Ag2AlAu4Y (#166); r2SCAN; zz component of the Y electric-field-gradient tensor in its principal axis system: 0.75 ×10²¹ V/m²; EFG asymmetry parameter η at the Y site: 0.00; zz component of the Ag electric-field-gradient tensor in its principal axis system: 0.74 ×10²¹ V/m²; EFG asymmetry parameter η at the Ag site: 0.00; zz component of the Al electric-field-gradient tensor in its principal axis system: -1.60 ×10²¹ V/m²; EFG asymmetry parameter η at the Al site: 0.00
BaCsNbSe4 (#11); r²SCAN+rVV10; zz component of the Cs electric-field-gradient tensor in its principal axis system: 3.27 ×10²¹ V/m²; EFG asymmetry parameter η at the Cs site: 0.23; magnitude of the Cs quadrupole coupling constant: 0.271 MHz; highest-frequency Cs NQR line: 0.058 MHz; zz component of the Ba electric-field-gradient tensor in its principal axis system: -6.52 ×10²¹ V/m²; EFG asymmetry parameter η at the Ba site: 0.88
GaPd5Sc6 (#65); r2SCAN; zz component of the Ga electric-field-gradient tensor in its principal axis system: -1.24 ×10²¹ V/m²; EFG asymmetry parameter η at the Ga site: 0.27; magnitude of the Ga quadrupole coupling constant: 5.14 MHz; highest-frequency Ga NQR line: 2.60 MHz
AcBi3Mg3 (#148); r²SCAN+rVV10; zz component of the Bi electric-field-gradient tensor in its principal axis system: 12.9 ×10²¹ V/m²; EFG asymmetry parameter η at the Bi site: 0.80; magnitude of the Bi quadrupole coupling constant: 132 MHz; highest-frequency Bi NQR line: 20.8 MHz